1. Rh7B3 (P63mc), r2SCAN structure: PBEsol + Boltzmann transport with a constant mean free path (remark: the same calculation in r2SCAN missed its lab check) 295 K Hall concentration (unsigned, from the mean Hall coefficient) 9.33 ×10²² cm⁻³, μH/λ at 295 K (mean free path λ in nm) 0.472 cm² V⁻¹ s⁻¹
2. aqueous equilibrium [MnF3(H2O)3]⁻ ⇌ [MnF3(OH)]²⁻ + 2 H2O + H⁺: r²SCAN-D4/SMD//B3LYP-D4 with no outer waters and a literature proton hydration energy (remark: the same calculation in ωB97M-V/SMD missed its lab check; the method's mean absolute error on like measurements is 4.0 log units) pKa value at 25 °C 12.5
3. clean Cu(111), surface Cu atom (bonded to 9 Cu, and to O of the adsorbate; 0.1 Å above the adsorbate-free surface's top heavy atom) beside intact adsorbed HCOOH, coverage 1.14 per nm²: r²SCAN ΔSCF on r²SCAN+rVV10 geometries binding energy Eb of the copper 2p3/2 level with respect to the Fermi energy after calibration to one experimental line 932.45 eV, XPS chemical shift of Cu 2p3/2 from the substrate component -0.35 eV, initial-state Cu 2p3/2 chemical shift referenced to the substrate signal -0.31 eV, ΔBE_final(Cu 2p3/2) vs. substrate peak -0.04 eV
4. rock salt GaN with Ca on 25% of the cation sites and Ti on 25% of the cation sites, stress-free, one quasi-random Ga24Ca12Ti12N48 cell: DFT-r2SCAN (remark: not checked against measurements) cell length a 4.472 Å
5. rutile-structured TiO2 with 2 aluminum substituted for titanium and 1 missing oxygen atom per 16 formula units, lowest arrangement found, (101) film clamped to the lattice of IrO2, space group Cm: r²SCAN+rVV10 (remark: not checked against measurements; the rutile cell can't hold a distortion that may lower it; functionals give different space groups; for one orientation of the dopants) average Al–ligand bond length 1.898 Å, shortest Al bond length 1.865 Å, Al-site ECoN 6, max. Al displacement from ideal site 0.07 Å, average Ti–ligand bond length 1.934 Å, shortest Ti bond length 1.755 Å
6. clean Ru(0001), reaction Ru(tmm)(CO)3 → Ru(tmm)(CO)3* (between the inhibitors; Ru(tmm)(CO)3 = tricarbonyl(trimethylenemethane)ruthenium) at a full inhibitor layer of isopropanol (bound by iPrOH → C3H7O* + ½ H2; 3.8 per nm²), 1.57 nm² cell, gas at 10 Pa: transition-state theory on rev-vdW-DF2//r²SCAN+rVV10 (remark: not checked against measurements; from a constrained structure, not a true saddle; other bonds change too; the top may be a constrained point on the way into the layer; with estimated vibrations) log10 of the net turnover frequency in s⁻¹ at 150 °C, neglecting competing reactions -13.6, log10 of the net turnover frequency in s⁻¹ at 250 °C, neglecting competing reactions -11.2, log10 of the net turnover frequency in s⁻¹ at 350 °C, neglecting competing reactions -9.5
7. [SiO2(C2H3O2)(OH)]²⁻ dianion in the aqueous phase, tetrahedral, singlet, ligand bound by 1 carboxyl O; ligand, in any protonation state: acetate: ωB97M-V/SMD//B3LYP-D4 with no outer waters Si–O(carboxy) WBI 0.47, Wiberg index of the silicon–oxo bond 1.03, Si–OH Wiberg bond index 0.63
8. quartz (SiO2) (P3_221), Mg_Si–P_Si, charge 0, spin 1/2, about C1 symmetry, nucleus: O with 1 Si at 1.58 Å and 1 Mg at 1.86 Å, 2.81 Å from the atom with the most spin: DFT-HSE06 (remark: HSE06, which gave the structure, may spread the hole too far) ¹⁷O A_iso -18.6 MHz, ¹⁷O dipolar hyperfine coupling T (A∥ = a_iso + 2T) -22.4 MHz, ¹⁷O nuclear quadrupole coupling e²Qq/h 2.64 MHz, quadrupolar asymmetry parameter ηQ 0.84, integrated spin magnetization in the atom's Voronoi volume 0.137 electrons, net s-electron spin within the atom's projector augmented-wave sphere 0.003 electrons
9. amorphous Ga-Zn-O with Ga:Zn = 1:2, H atom (neighbours Ga at 1.63 Å (which has 4 O), Zn at 1.76 Å (3 O); nearest O at 2.46 and 2.52 Å) at an O vacancy holding one H (charge -1; as H on metal; the missing O was bonded to 1 Ga and 3 Zn; nearest metals Zn at 1.5 Å, Zn at 1.6 Å, Zn at 1.8 Å, Zn at 2.0 Å and Zn at 3.3 Å): LAK on r²SCAN geometries (remark: such values missed their lab check, which had only other elements; a learned potential made the glass; metals trap two of the electrons, and in HSE06 such forms are almost never as stable as charge +1) ²H quadrupole coupling constant C_Q 0.092 MHz, ηQ 0.05
10. 4H-SiC(0001), with one H on each top Si atom, after adsorbing 4.1 HF per nm², reaction HF(g) → HF(surface, split or whole), 0.98 nm² cell: r²SCAN+rVV10 (remark: this method missed its lab check on metals; a rebuilt layer, which a real surface needn't reach; on the hexagonally stacked one of this polytype's two terraces) mean ΔE_rxn from zero up to this coverage -1.07 eV, mean energy of reaction for raising the coverage from 3.1 per nm² to this value -1.14 eV
11. gas-phase reaction Pd(hfac)2 + HF → PdF(hfac) + Hhfac, hfac: hexafluoroacetylacetonato: PBE0-D3(BJ) (remark: not checked against measurements) molar enthalpy of reaction, Δ_rH_m, at 298 K 173.2 kJ/mol, reaction entropy at 298 K and 1 bar 80 J/(mol K)
12. bare Au(111), ordered monolayer of the thiol C2H6S (R-SH → RS* + ½ H2, R = ethyl), 4.58 molecules per nm², 1 per cell: rev-vdW-DF2 (remark: this kind of calculation missed its lab check; without the metal adatoms that real thiolates bind; without the herringbone reconstruction) monolayer thickness d between the uppermost atoms of the uncoated substrate and of the molecules, neglecting H 4.0 Å
13. atomic F adsorbed on TiN(111), with a full layer of O in the places of the next N, coverage 1.08 per nm²: rev-vdW-DF2 (remark: an idealized termination; a bond of the surface opens) min. d(F–Ti), adsorbate F to surface Ti 1.76 Å
14. HfF4 in amorphous form, ligand transfer F* + AlCl(CH3)2 → Cl* + AlF(CH3)2, which hands Cl to a top Hf atom (originally bonded to 6 F), 1.39 nm² cell: ωB97M-V//r²SCAN+rVV10 (remark: r2SCAN+rVV10 missed its lab check on barriers; a barrierless path may exist; a ligand has nearly transferred in the adsorbed state; a lower path may exist; much of the barrier may be the way back from a partly reacted state; one site of one small amorphous model) intrinsic barrier from the adsorbed state 0.97 eV, overall energy barrier, desorption included (largest energy rise from any state to any later state) 1.78 eV
15. amorphous In-Ga-Zn-O (In:Ga:Zn = 1:4:1), O atom (neighbours Ga at 1.82 Å (which has 3 O), Zn at 1.94 Å (4 O), In at 2.14 Å (6 O); 2.84 Å from the defect) at an O vacancy (charge +1; the missing O was bonded to 3 Ga; nearest metals Ga at 1.7 Å, Ga at 2.0 Å, Ga at 2.1 Å, Ga at 2.8 Å and Ga at 3.4 Å): DFT-r2SCAN (remark: not checked against measurements; a learned potential made the glass; this form is never the stable one in HSE06) isotropic hyperfine interaction constant of the ¹⁷O nucleus -52.7 MHz, smallest-magnitude principal component of the oxygen-17 hyperfine interaction -42.2 MHz, ¹⁷O hyperfine principal value (intermediate in magnitude) -42.7 MHz, principal ¹⁷O HFCC (largest in magnitude) -73.2 MHz
16. the aqueous half-reaction [RuF(OH)2(H2O)3]⁺ + H⁺ + e⁻ ⇌ [RuF(OH)(H2O)4]⁺: ωB97M-V/SMD//B3LYP-D4 with no outer waters (remark: this method missed its lab check; the method's mean absolute error on like measurements is 0.49 V) standard potential E° vs. SHE 1.22 V
17. restructured fluorinated (-111)-oriented monoclinic ZrO2 surface with F, after exchanging 2.3 × 10¹⁴ O atoms/cm² for 2 F apiece, removal of one surface atom as ZrF4(g), 1.33 nm² cell: HSE06//r²SCAN+rVV10 (remark: not checked against measurements; a rebuilt layer, which a real surface needn't reach; an upper bound) E_rem, lowest value among the sites found, any ligands sourced from the surface 1.55 eV
18. gas-phase reaction AlH2(Me-amd) → AlH2 + Me-amd, Me-amd: N,N'-dimethylacetamidinate: a collision-limit estimate on ωB97M-V//PBE0-D3(BJ) with Lindemann falloff (remark: not checked against measurements) common logarithm of an upper bound to k in s⁻¹ at 300 °C, N2 bath gas at 100 Pa -27.2
19. reaction of adsorbed TaNF4 with adsorbed H to form adsorbed TaNF3 and HF on the N-terminated (10-11) surface of ε-TaN: optB88-vdW//rev-vdW-DF2 (remark: the same calculation in rev-vdW-DF2 missed its lab check; a lower path, on which other bonds change too, may exist; a much lower path may exist; a reactant or product has no intact minimum) reaction barrier referenced to the separately adsorbed reactants 2.55 eV
20. gaseous triethylantimony (SbEt3), C atom (bonded to 2 H, C and Sb; one of 3 alike), isolated molecule: r²SCAN ΔSCF on r²SCAN+rVV10 geometries (remark: its lab check passed, but lacked some of these elements) C 1s BE (vs. E_vac, one-point calibration to experiment) 289.68 eV, C 1s XPS peak shift in binding energy, referenced to C with 4 bonded H neighbours in CH4 vapour -1.16 eV, C 1s binding-energy shift excluding final-state relaxation, relative to C coordinated to 4 H in gaseous CH4 0.46 eV, final-state contribution to the C 1s core-level shift relative to C bonded to 4 H in gas-phase CH4 -1.62 eV
21. diamond cubic Si (Fd-3m), Zn on Si's site next to interstitial C, charge -1, spin 1/2, about C2v symmetry, nucleus: Si with 4 Si at 2.33 to 2.36 Å, 3.19 Å from the atom with the most spin, mean of 4 alike: DD-PBE0 on HSE06 geometries (remark: a lower, rearranged state exists; the isotropic part lacks core polarization) ²⁹Si a_iso -35.0 MHz, silicon-29 dipolar hyperfine coupling constant (A∥ − A_iso)/2 -3.08 MHz
22. lone Rh atom on a one-layer-thick, defect-free h-BN membrane without a substrate: rev-vdW-DF2 on r²SCAN+rVV10 geometries (remark: the same calculation in r2SCAN+rVV10 missed its lab check) E_ads at the most favorable site, referenced to the isolated atom, positive for binding 1.33 eV, transition-state energy for penetration relative to the free atom 4.06 eV
23. amorphous In-Ga-Zn oxide (In:Ga:Zn = 2:2:1), O atom (bonded to 1 In, 1 Ga and 2 Zn at 1.87 to 2.22 Å), defect-free, quenched sample 7: LAK on r²SCAN geometries (remark: such values missed their lab check; a learned potential made the glass) ¹⁷O QCC (C_Q) 4.45 MHz
24. bulk Ge (Fd-3m) containing Te_Ge defects at a site fraction of 1.56% (6.8×10²⁰ cm⁻³), periodic array of neutral dopants, at the undoped r2SCAN lattice, site symmetry -43m: DFT-r2SCAN (remark: not checked against measurements) mean Te nearest-neighbour bond length 2.726 Å, displacement of the Te atom from its ideal lattice site 0.00 Å, avg. NN bond length of the replaced host atom (undoped) 2.458 Å
25. V_O with added H near the a-Al2O3/a-InGaZn4O7 interface, 0.1 Å into the amorphous Al2O3 from interface 1: TASK (remark: one site in one model; shallow levels aren't counted; the passivant doesn't stay bonded at the defect; a nearby site is lower; a lower state of another sort isn't counted; includes a wider rearrangement of the stack) equilibrium charge state for EF = E_VBM of a-InGaZn4O7 3 e, most stable charge state when EF lies at the CBM of a-InGaZn4O7 1 e
26. reaction Ti(C2H4)CpCl2* → TiCpCl2* + C2H4* on Al-terminated Al3Ti(110): r²SCAN+rVV10//rev-vdW-DF2 (remark: the same calculation in rev-vdW-DF2 missed its lab check) forward activation barrier from the adsorbed reactant 0.40 eV
27. gaseous ZrCpH2, name: (cyclopentadienyl)dihydridozirconium: ωB97M-V//ωB97X-D3(BJ) Zr 4d character of the vertically ionized orbital 75 %, Zr 5s character of the vertically ionized orbital 15 %, C 2p character of the vertically ionized orbital 5 %, root-mean-square orbital radius r_rms of the electron removed by vertical ionization 1.6 Å
28. an isolated pair of neutral Zr and Pd atoms, lowest electronic state found: scalar-relativistic r²SCAN ε_HOMO(R = 2.2 Å) -3.61 eV
29. beta-Ga2O3, V_Ga, charge +1, spin 1, on the Ga site with 4 O at a mean 1.84 Å, about C1 symmetry, nucleus: O with 1 O at 1.31 Å and 1 Ga at 2.17 Å, 6.56 Å from the atom with the most spin: DFT-HSE06 (remark: a lower, rearranged state exists; the state is in doubt) ¹⁷O HFC principal value Aii (lowest in magnitude) 23.0 MHz, intermediate-magnitude principal value of the ¹⁷O hyperfine tensor 25.2 MHz, ¹⁷O HFC principal value Aii (greatest in magnitude) -126 MHz, core-polarisation term of the isotropic ¹⁷O HFCC 41.8 MHz
30. O-vacancy defect near the Hf0.5Zr0.5O2(100) (orthorhombic)/SiO2 (amorphous) interface, 5.7 Å into the orthorhombic Hf0.5Zr0.5O2 from interface 2, at a site bonded to 2 Hf + 1 Zr: DFT-HSE06 (remark: one site in one model; this method missed its lab check) CTL (0/-2) relative to the o-Hf0.5Zr0.5O2 VBM 5.00 eV, transition level below conduction band of orthorhombic Hf0.5Zr0.5O2 (0/-2) 0.57 eV, trap energy ET − EV for the 0/-2 transition, with respect to the a-SiO2 valence band 5.37 eV, CTL (0/-2) depth below the a-SiO2 CBM 2.10 eV
31. amorphous form of InGaZnO4, Ga atom (bonded to 4 O; 3.72 Å from the defect) at an O vacancy (charge 0; the missing O was bonded to 1 Ga and 3 Zn; nearest metals Ga at 1.5 Å, Zn at 1.5 Å, Zn at 2.6 Å, Zn at 2.7 Å and Ga at 3.6 Å): HSE06 on r²SCAN geometries (remark: such values missed their lab check; a learned potential made the glass) gallium-71 quadrupolar coupling C_Q 9.2 MHz
32. the transition state of the gas-phase addition MoO2Cl2 + NH3 → Mo(NH2O)(OH)Cl2, singlet path, step 1 of 2: ωB97X-D3(BJ) (remark: spin-contaminated) absolute frequency of the imaginary mode 707 cm-1, length of the additional Mo-N bond between the two reactants 3.04 Å, MBO of the extra Mo–N bond between the two reactants 0.15, length of the additional Cl-H bond between the two reactants 2.13 Å, MBO of the extra Cl–H bond between the two reactants 0.14, length of the additional O-N bond between the two reactants 1.60 Å